First-principles data

Compound  Space group  Case  Functional  Maximum atomic moment m_max within PBEsol+U+V [Bohr magnetons]
V2InO6  C2/m  element: V  PBEsol+U+V (U and V by linear response)  0.74